First-principles data

WO2 [Fm-3m], (110) surface, 5.2 Å film by GGA-PBEsol -> DOS near E$_{F}$ (about ±0.2 eV) 1.029 states/eV per atom